{"formula": "α-Al₂O₃", "case": "interstitial Ir (Irᵢ), in its lowest form at each charge", "xc": "r2SCAN", "remark": "not checked against measurements", "lowest principal value of the elastic dipole (positive if it expands the crystal) (charge +1, Fermi level at the valence band top) [eV]": 20.1, "middle principal value of the elastic dipole (positive if it expands the crystal) (charge +1, Fermi level at the valence band top) [eV]": 26.5, "highest principal value of the elastic dipole (positive if it expands the crystal) (charge +1, Fermi level at the valence band top) [eV]": 51.5}
{"formula": "C", "sg": "Fd-3m", "case": "S on C's site next to a vacancy of C, in the lowest form on its migration path", "xc": "r2SCAN", "remark": "this method missed its lab check", "lowest principal value of the elastic dipole (positive if it expands the crystal) (charge 0) [eV]": -28.1, "middle principal value of the elastic dipole (positive if it expands the crystal) (charge 0) [eV]": 19.9, "highest principal value of the elastic dipole (positive if it expands the crystal) (charge 0) [eV]": 19.9}